According to HSE06, an Ir substitutional on Zr (Ir_Zr) in monoclinic ZrO₂ (P2₁/c) (charge +2, spin 3/2, about C1 symmetry, nucleus: Zr with 7 O at 2.04 to 2.25 Å, 3.23 Å from the atom with the most spin) (remark: hardly checked against measurements for such a metal; the isotropic part lacks core polarization) has an axial ⁹¹Zr hyperfine coupling b (A∥ = a + 2b) of -1.03 MHz.
According to PBEsol on HSE06 geometries, a H–Ta defect pair (Hᵢ–Ta_Hf) in ZrHfO₄ (Pc) (polar orthorhombic phase, Hf and Zr in alternate (001) planes, charge -1, spin 1/2, about C1 symmetry, nucleus: Zr with 7 O at 2.03 to 2.27 Å, 3.42 Å from the atom with the most spin) (remark: hardly checked against measurements for such a metal; the isotropic part lacks core polarization) has an axial ⁹¹Zr hyperfine coupling b (A∥ = a + 2b) of 0.57 MHz.
At the HSE06 level, a N–F defect pair (N_O–F_O) in zircon (ZrSiO₄) (charge -1, spin 1/2, about Cs symmetry, nucleus: Zr with 7 O at 2.15 to 2.32 Å and 1 F at 2.26 Å, with the most spin) (remark: hardly checked against measurements for such a metal; this charge is never the stable one; the orbital term is left out, and may be large; the isotropic part lacks core polarization) shows an axial ⁹¹Zr hyperfine coupling b (A∥ = a + 2b) of 27.8 MHz.